Calculated properties

[r²SCAN+rVV10] freestanding (011)-oriented ZrO2 thin film 8 cation layers thick, cut from the ferroelectric orthorhombic Pca2_1 phase, polar axis along c, under -3% biaxial strain, clean surfaces (remark: this method missed its lab check; it may have no barrier to the lower form; only metastable): percentage change from bulk in the separation of cation layers 1 and 2 (labelled from the positively polarised face) = 4.9 %, percentage change from bulk in the separation of cation layers 2 and 3 (labelled from the positively polarised face) = -2.5 %, percentage change from bulk in the separation of cation layers 3 and 4 (labelled from the positively polarised face) = -1.7 %, percentage change from bulk in the separation of cation layers 4 and 5 (labelled from the positively polarised face) = 2.3 %, percentage change from bulk in the separation of cation layers 5 and 6 (labelled from the positively polarised face) = -2.9 %, percentage change from bulk in the separation of cation layers 6 and 7 (labelled from the positively polarised face) = 8.6 %
[HISS] hafnium zirconium oxide (HfZrO4) (Pc), Au substituting for Hf, total spin moment of 1 μB in the -4 charge state and 0 μB in the -5 charge state, with a metastable structure in the -4 charge state (remark: one charge is never the lowest (negative U); it has rearranged away from the named sites; an unsure charge correction; such barriers missed their lab check, and real ones can be far lower): classical thermal barrier for electron capture from the 1D configuration-coordinate model, starting charge state -4 = 0.18 eV, Marcus barrier for electron capture in charge state -4 = 0.19 eV
[HSE06] tetragonal GeO2, Er substituting for Ge (remark: a further charge may be stable; not checked against measurements): maximum stable charge state = 0.00 e, minimum stable charge q_min = -1 e
[r2SCAN] 3C-SiC (F-43m) with Mn on 3.12% of the Si sites (1.5×10²¹ cm⁻³), periodic array of neutral dopants, at the undoped r2SCAN lattice, no spin-orbit coupling (remark: not checked against measurements): valence-band shift ΔE_v relative to the undoped crystal, aligned at the host cores = -0.150 eV, spectral weight retained by the valence band edge = 82 %, Mn character of the VBM = 3.2 %, VBM exchange splitting ΔE_ex (minority − majority) = 0.065 eV
[rev-vdW-DF2] CHCHC(ads) → CHC(ads) + CH(ads) on Ni2Al3(10-11) with Al termination (remark: a much lower path may exist): TS bond distance of the cleaving C–C bond = 1.93 Å, absolute value of the transition-state imaginary frequency, frozen slab = 274 cm^-1, net adsorbate charge at the transition state from Bader analysis = -4.10 e, change in forward activation energy on including zero-point energy = -0.10 eV
[r2SCAN] a-InGaZnO4 with interstitial H, 168-atom cell, configuration 5, Fermi energy at the conduction band edge, ½H2 reference (remark: a learned potential made the glass; the activation energy is too high, to judge by measurements): sum of the lowest formation energy and the long-range migration barrier, charge +1 = 0.01 eV
[ωB97X-D3(BJ)] TS of the protolysis HfFI3(g) + HF(g) → HfF2I2(g) + HI(g), via the spin-singlet route: breaking Hf–I bond length = 2.97 Å, Hf-I Mayer bond order (breaking bond) = 0.51, breaking H–F bond length = 1.27 Å, H-F Mayer bond order (breaking bond) = 0.30, r(Hf–F) for the bond being formed = 2.07 Å, Hf–F Mayer bond order (forming bond) = 0.61
[r²SCAN+rVV10] rs-GaN with 4.17 cation% Sr and 4.17 cation% Ti, stress-free, Ga44Sr2Ti2N48 SQS supercell, one configuration: effective coordination number around Ga = 5.8, average first-shell bond length of Ga = 2.110 Å, effective coordination number around Ti = 5.8, average first-shell bond length of Ti = 2.094 Å, effective coordination number around Sr = 6.0, average first-shell bond length of Sr = 2.376 Å
[r²SCAN on HSE06 geometries] hafnium oxide (HfO2) (Pca2_1), Sc substituting for Hf paired with Mg substituting for Hf, charge 0, spin 1/2, about C1 symmetry, nucleus: Sc with 6 O at 2.02 to 2.26 Å, part of the defect, 4.17 Å from the atom with the most spin (remark: transition-metal guests' couplings missed their lab check; a lower, rearranged state exists; the electron may be partly the host's own): scandium-45 isotropic hyperfine constant = -0.74 MHz, (A_∥ − a_iso)/2 for the ⁴⁵Sc nucleus = 0.58 MHz
[harmonic transition-state theory on optB88-vdW//rev-vdW-DF2] formation of cyclo[C(CHC)CH(O)CHCCH]* and H* from cyclo[C(CHC)CH(O)CHCHCH]* on the Rh(100) facet (remark: the same calculation in rev-vdW-DF2 missed its lab check on barriers): log10 of the rate constant of the forward reaction in s⁻¹ at 200 °C = 3.8, log10 of the rate constant of the forward reaction in s⁻¹ at 300 °C = 5.5, log10 of the rate constant of the forward reaction in s⁻¹ at 400 °C = 6.7, log10 k_b (s⁻¹ per site, unit coverages) at 300 °C = 9.0
[r2SCAN] amorphous In-Ga oxide (In:Ga = 2:1), O atom (bonded to 2 In and 1 Ga; 1.61 Å from the defect) at an O vacancy (charge +2; the missing O was bonded to 3 In; nearest metals In at 1.8 Å, In at 2.1 Å, In at 2.5 Å, In at 3.3 Å and Ga at 3.3 Å) (remark: not checked against measurements; a learned potential made the glass; includes a lasting rearrangement of the glass; without the cell's charged background, about 0.2 eV higher per unit of positive charge; with the core hole its sign may differ): initial-state oxygen 1s core-electron binding energy minus its mean value in the film without defects = -0.13 eV, change in the atom's initial-state O 1s binding energy on introducing the defect = 0.36 eV
[r²SCAN+rVV10] SiH(NMe2)3 adsorbed on Si(100)-(2×1), with one F on each dimer atom, non-dissociative adsorption, θ = 0.85 nm⁻²: shortest non-bonded adsorbate H to surface F distance = 2.33 Å, maximum adsorption-induced Si–H bond length change = 0.025 Å